Calculated properties

GGA-PBEsol run on ordered PbS0.5Se0.5 (10-10) surface (space group R-3m, rhombohedral), 3.7 Å thick layer finished: surface energy σ = 0.49 J/m2